Calculated properties

Q: What does r²SCAN give for the Ta4AlGe (332) surface (#97)?
A: The surface energy is 2.45 J/m2.

Q: What does r2SCAN+rVV10 give for Ag2In2Te3S (#5)?
A: The density is 5.79 g/cm³, the energy above competing phases is 22 meV/atom and the cohesive energy is 3.15 eV/atom.

Task: estimate the r²SCAN result for TiV6Mo3 (P21/m).
Answer: largest atomic moment 0.89 μB, magnetisation 0.00 T, size of the spin polarisation at Fermi level 0.00 % and lead of parallel spins over the best other order -13 meV per magnetic atom

Q: What does r²SCAN give for Sc2TiN3 (#164)?
A: The energy of formation is -2.10 eV/atom.

Task: estimate the r²SCAN result for the perovskite dysprosium orthogallate (120) surface.
Answer: surface energy 1.59 J/m2

Q: What does r²SCAN give for ordered inverse spinel magnesium orthostannate (#91) (element: O, face: (0 0 1))?
A: The energy of a vacancy of O in a face is 3.10 eV.

Q: What does r²SCAN give for the praseodymium stannate pyrochlore (111) surface (remark: may be polar)?
A: The surface energy is 1.59 J/m2.

Q: What does r²SCAN give for the (102) surface of TaFe2B2 (Pmc21)?
A: The surface energy is 2.70 J/m2.

Q: What does r2SCAN+U give for the (0001) surface plane of hematite (iron(III) oxide)?
A: The surface energy is 1.40 J/m2.
Experimentally, Fe2O3 (R-3c) has a mean surface energy of 1.357 J/m².

Q: What does r²SCAN give for YZrGa (#194)?
A: The density is 6.04 g/cm³, the energy above competing phases is 143 meV/atom, the cohesive energy is 4.61 eV/atom and the states at Fermi level is 0.47 per eV per atom.

Q: What does G₀W₀@r2SCAN, with the vacuum from r2SCAN give for the Ba2HfO4 (001) surface (#139)?
A: The electron affinity by G0W0 at the most stable face is -0.31 eV and the ionisation energy by G0W0 at the most stable face is 5.02 eV.

Task: estimate the r2SCAN+rVV10 result for Sr6Ru3O14 (P3).
Answer: net moment 0.00 μB/atom